Computed values

Calculations on monoclinic Ga₂InLuO₆ (Cm, No. 8) with DFT-PBE yield an E_form of -2.15 eV atom⁻¹. With DFT-PBEsol, we obtain for a 2D slab of NbYSe₆ (remark: doubtful) a work function φ of 5.52 eV. With DFT (r2SCAN), we obtain for tetragonal ordered In₀.₅Al₀.₅N (I4̄2d, No. 122) a ΔE (vs. P3m1 phase) of -98.13 meV atom⁻¹. With TPSS, we obtain for rhombohedral GeSi₂N₄ (R3m, No. 160) an effective mass of electrons of 0.36 m₀.